Calculated properties

* reaction Rh(C2H4)2(acac)* → Rh(CH3C(O)CHC(CH2)O)(C2H4)2* + H* on Rh(211) precovered with 4.5 Si per nm², 1.78 nm² cell, acac: acetylacetonate: harmonic transition-state theory on optB88-vdW//rev-vdW-DF2 (remark: the same calculation in rev-vdW-DF2 missed its lab check on clean surfaces' barriers; may be too fast, as any rise to the separated fragments isn't counted) log10(k1/s⁻¹), forward step, T = 200 °C 6.6, log10(k1/s⁻¹), forward step, T = 300 °C 7.8, log10(k1/s⁻¹), forward step, T = 400 °C 8.6, log10 of the probability of reaction per surface impingement from the gas at 300 °C 0.0
* reaction N2H4* → 2 NH2* on Ru(0001) precovered with 1.3 cod per nm², 1.59 nm² cell, cod: 1,5-cyclooctadiene: harmonic transition-state theory on RPBE//rev-vdW-DF2 log10(k1/s⁻¹), forward step, T = 200 °C 11.2, log10(k1/s⁻¹), forward step, T = 300 °C 11.6, log10(k1/s⁻¹), forward step, T = 400 °C 11.8, log10 of the reverse rate constant in s⁻¹ at 300 °C, per site at unit coverages -3.8